* ordered Hf$_{0.5}$Zr$_{0.5}$O$_2$ (space group Pc), Mg$_\text{Hf}$–Va$_\text{O}$, polar orthorhombic phase, Hf and Zr in alternate (001) planes, charge -1, spin 1/2, on the O site with 2 Hf and 1 Zr at a mean 2.11 Å, about C1 symmetry, nucleus: Zr with 6 O at 2.02 to 2.23 Å, with the most spin: hybrid DFT (HSE06) net f spin on the atom (in its PAW sphere) 0.001 electrons